| crystal | symmetry | system | theory | remark | result |
|---|---|---|---|---|---|
| Rh growth on the Rh(211) surface by thermal ALD with Rh(EtCp)(cod)/O2 cycles | - | doses: 10 Pa for 2 s then 100 Pa for 10 s, with 5 s purges, cod: 1,5-cyclooctadiene | a mean-field microkinetic model on rev-vdW-DF2 (worse than guessing on published processes) | this model missed its lab check; depends on steps whose barriers are unknown; every site acts as a step edge in the model; the precursor already loosens a ligand as it lands; the model has no sink for the precursor's carbon, so any that stays limits growth; no sign that the precursor is stable; crowding rests on a rough rule; saturation is unsure, as dense layers rebuild the surface; the precursor may go on decomposing, so the real window may end far lower; the film may be impure | highest temperature of the ALD window (scanned from 50 to 400 °C) 400 °C |
| reaction of aqueous HF2⁻ and NH4⁺ with SiH2(SiH3)-H that breaks its Si-H bond (a cluster representing silicon) | - | explicit solvation by 3 extra waters, 1 molar etchant in preassociated form, associative channel | DLPNO-CCSD(T)/CBS//B3LYP-D4 plus ωB97M-V/SMD solvation | this method missed its lab check | Gibbs energy barrier at 25 °C (largest rise from the reactants or any minimum reached first) 85.1 kJ/mol; log10 of the Eyring rate per bond in s⁻¹ (25 °C, 1 mol/L of preassociated etchant) -2.1 |
| Si(100)-2×1 with the dangling bond of every dimer atom saturated by one H | - | etch step H2O2(g) → H2O (near the surface, with no covalent bond to it) + O (on the site's neighbour Si and a further Si), with the surface's Si-Si parted (the first reaction of H2O2 near the Si-Si back bond of (*Si)2(*SiH)SiH; biaxially strained by -2%), 1.14 nm² slab model | transition-state theory on HSE06-D3(BJ)//r2SCAN+rVV10 | r2SCAN+rVV10 missed its lab check on barriers; another bond may react more easily | log10 of the rate of crossing the barrier in s⁻¹ (from the gas at 1 Torr, per free site, 25 °C) -13.8; log10 of the rate of crossing the barrier in s⁻¹ (from the gas at 1 Torr, per free site, 250 °C) -6.7; log10 of the rate of crossing the barrier in s⁻¹ (from the gas at 1 Torr, per free site, 600 °C) -2.7; log10 of the rate constant of crossing the barrier in s⁻¹ (from the adsorbed state, 25 °C) -7.1; log10 of the rate constant of crossing the barrier in s⁻¹ (from the adsorbed state, 250 °C) 1.3 |
| aqueous half-reaction [Ce(NO3)(H2O)8]³⁺ + e⁻ ⇌ [Ce(NO3)(H2O)7]²⁺ + H2O | - | ligand, in any protonation state: nitrate | PBE0-D3(BJ)/SMD//B3LYP-D4 with 12 explicit outer waters | the method's mean absolute error on like measurements is 0.19 V | standard reduction potential vs SHE 2.49 V |
| ZB gallium(III) arsenide | - | nearest-neighbor V_As–C_As pair, charge +1, spin 1/2, about Cs symmetry, nucleus: As with 4 Ga at 2.44 to 2.47 Å, 2.44 Å from the atom with the most spin | r2SCAN on HSE06 geometries | this charge is never the stable one; the isotropic part lacks core polarization; in a test radical the isotropic part was over 25% off the all-electron value | isotropic ⁷⁵As hyperfine coupling a 29.0 MHz; axial ⁷⁵As hyperfine coupling b (A∥ = a + 2b) 14.9 MHz |
| dissociation of adsorbed NH3 to adsorbed NH2 and H on Mo(321) with 1.8 preadsorbed acetylacetonate ligands per nm² | - | 1.67 nm² cell, acac: acetylacetonate | harmonic transition-state theory on RPBE//rev-vdW-DF2 | the layer has a lower arrangement that the search missed | log10 of the forward rate constant in s⁻¹ (200 °C) 4.3; log10 of the forward rate constant in s⁻¹ (300 °C) 5.7; log10 of the forward rate constant in s⁻¹ (400 °C) 6.6; log10 of the backward rate constant in s⁻¹ (300 °C, per site at unit coverages) -0.9 |
| amorphous 3:1:2 indium-gallium-zinc oxide | - | O atom (bonded to 3 In and 1 Zn; 2.70 Å from the defect) at an O vacancy with one H 2.3 Å away (charge -1; as H on metal; the missing O was bonded to 3 In and 1 Ga; the metals nearest to the vacant site are Ga at 1.8 Å, In at 2.1 Å, In at 2.3 Å, In at 2.7 Å and Zn at 3.0 Å) | LAK on r2SCAN geometries | such values missed their lab check; a learned potential made the glass; the structure isn't a minimum in HSE06; it may ionize in a larger cell; metals trap two of the electrons, and in HSE06 such forms are almost never as stable as charge +1 | quadrupole coupling C_Q of ¹⁷O 1.62 MHz |
| CHCHC* fragmentation step giving CHC* + CH* on a Ti5Si3(0001) slab with an Si/Ti mixed termination | - | - | rev-vdW-DF2 | this method missed its lab check; the program warned about an electronic state | activation barrier from the adsorbed reactant 1.19 eV |
| amorphous 3:1:1 indium-gallium-zinc oxide | - | O atom (neighbours In at 2.01 Å (which has 4 O), In at 2.14 Å (5 O), In at 2.24 Å (6 O); 2.52 Å from the defect) at an O vacancy (charge 0; the missing O was bonded to 2 In and 1 Ga; nearest metals In at 1.6 Å, Ga at 1.7 Å, In at 2.2 Å, In at 3.1 Å and Zn at 3.5 Å) | LAK on r2SCAN geometries | such values missed their lab check; a learned potential made the glass; the sign means little, as η is near 1 | quadrupole coupling C_Q of ¹⁷O 2.67 MHz; field-gradient asymmetry η 0.99 |
| CaF2(111) facet | - | reaction Ca(py)* + 2 F* → Ca vacancy + CaF2(py)(g) (py = pyridine) at a top Ca atom (originally bonded to 7 F), A = 1.52 nm² per surface cell | rev-vdW-DF2//r2SCAN+rVV10 | not checked against measurements | desorption energy of the etch product 5.48 eV |
| monoclinic hafnium dioxide | No. 14 | Ag_Hf, -2 charge state, S = 1/2, symmetry close to C1 | PBEsol on HSE06 geometries | - | net spin on all the Ag atoms 0.45 electrons; net spin on all the Hf atoms 0.02 electrons; net spin on all the O atoms 0.53 electrons |
| single Co adatom at a close-packed step on the V(110) surface | - | - | PBEsol | the same calculation in r2SCAN+rVV10 missed its lab check on metal adatoms; functionals disagree on its spin; one such structure, met by chance | adsorption energy from the free atom, once it has entered or rearranged the surface -6.359 eV |
| the reaction CoH(PF3)4* → CoH(PF3)3* + PF3* on Co/Si-terminated CoSi(100) precovered with 3.8 I per nm² | - | 1.56 nm² cell | harmonic transition-state theory on optB88-vdW//rev-vdW-DF2 | the same calculation in rev-vdW-DF2 missed its lab check on clean surfaces' barriers; the search may have missed a lower arrangement of the layer; may be too fast, as any rise to the separated fragments isn't counted | log10 of the forward rate constant in s⁻¹ (200 °C) -0.8; log10 of the forward rate constant in s⁻¹ (300 °C) 1.5; log10 of the forward rate constant in s⁻¹ (400 °C) 3.1; log10 of the reaction probability per collision from the gas (300 °C, if the layer doesn't block it) -8.1 |
| (Y, V)-codoped t-ZrO2 (P42/nmc) with dopants on 6.25% and 6.25% of cation sites, respectively | - | relaxed lattice parameters and positions (zero stress), one Zr28Y2V2O64 SQS, no configurational averaging | PBEsol | not checked against measurements | shortest edge of the pseudocubic cell 5.077 Å; middle edge of the pseudocubic cell 5.108 Å; longest edge of the pseudocubic cell 5.174 Å |
| reaction Ir(cod)(Cp)* → Ir(cyclo[CH2CH2CHCHCH2CHCHCH])(Cp)* + H* on Ir(100) | - | cod: 1,5-cyclooctadiene | rev-vdW-DF2 | this method missed its lab check | activation barrier from the adsorbed reactant 0.71 eV; energy of the transition state relative to the gas-phase reactant -1.07 eV |
| Ga-doped ZnTe (F-43m, 6.25% of Zn sites substituted, 1.1×10²¹ cm⁻³) | - | periodically repeated neutral impurity, at the pure host's r2SCAN+rVV10 lattice constants, SOC not included | TASK on r2SCAN geometries | not checked against measurements | calculated mean energy of the minority-spin impurity band in the gap (above the valence band edge) 2.47 eV; calculated bottom of the minority-spin impurity band in the gap (above the valence band edge) 2.12 eV; calculated top of the minority-spin impurity band in the gap (above the valence band edge) 2.56 eV; filling of the minority-spin impurity band in the gap 0.0 %; share on Ga of the minority-spin impurity band in the gap 34 %; share on Ga's neighbors of the minority-spin impurity band in the gap 46 % |